Calculated properties

We ran r2SCAN+rVV10 on BaY2Cl8 (space group No. 15) and found that its principal component of the electric field gradient at the barium site is -6.81 ×10²¹ V/m², its ηQ(Ba) is 0.76, its magnitude of the Ba quadrupole coupling constant is 38.9 MHz, its highest Ba NQR frequency is 21.2 MHz, its principal component of the electric field gradient at the yttrium site is -5.73 ×10²¹ V/m² and its ηQ(Y) is 0.76.